At the r2SCAN level, Al3Sc (L12, Cu3Au structure type), Σ5 (310)[001] symmetric tilt GB, Co on Al site (solute swapped for an Al atom 1.8 Å from the plane of the boundary, one per 1.06 nm² of boundary area) (remark: not checked against measurements) shows a ΔE_seg from a substitutional site in bulk Al3Sc (negative = attractive) of -0.26 eV.